CaFe2O4 (R-3m) | DFT (r2SCAN) | formation energy per atom: -2.10 eV/atom; vs observed: CaFe2O4 (Pnma): formation enthalpy = -363.37 kcal/mol (298 K)
K2ReI6 (Fm-3m) | DFT-PBE | formation energy per atom: -0.63 eV/atom